## Si(001)-(2×1) slab with the remaining surface sites passivated by hydrogen, band of the Si-Cl stretch of Cl bonded to Si (mixed with the motion of the slab's own bonds; one mode per cell) at the reacting site after the step BCl3(g) → BCl2* + Cl* (at the two atoms of one dimer (bare Si and bare Si)), slab model with a cell area of 2.4 nm²
rev-vdW-DF2 results
remark: the product may have lower forms
vibrational frequency in the harmonic approximation: 501 cm⁻¹

## α-cristobalite SiO2(101) with 4.9 single silanols per nm², band of the O-H stretch of hydrogen-bonded OH bonded to Si (one mode per cell) at the reacting site after the step Hf-O-H* + SiH3(NiPr2) → Hf-O-SiH3* + HNiPr2 (earlier: HfCl4 binds at O-H and loses Cl as HCl, then H2O replaces the grafted group's Cl with OH, releasing HCl (three times)), 1.6 nm² cell
rev-vdW-DF2 results
remark: such values missed their lab check in r2SCAN+rVV10; the product may have lower forms
vibrational frequency in the harmonic approximation: 3268 cm⁻¹